{"compound": "amorphous InGaZnO₄ with a low mass density of 5.24 g cm⁻³", "system": "O atom (bonded to 1 Ga and 2 Zn; to 1 In, 1 Ga and 1 Zn without the defect; 3.14 Å from the defect) at interstitial H (charge -1; as a hydroxyl; nearest metals Zn at 2.4 Å, Zn at 2.5 Å, Zn at 2.6 Å, In at 3.1 Å and Ga at 3.3 Å)", "method": "LAK on r2SCAN geometries", "remark": "such values missed their lab check; a learned potential made the glass; metals trap two of the electrons, and in HSE06 such forms are almost never as stable as charge +1; includes a lasting rearrangement of the glass", "C_Q(¹⁷O) [MHz]": 5.06}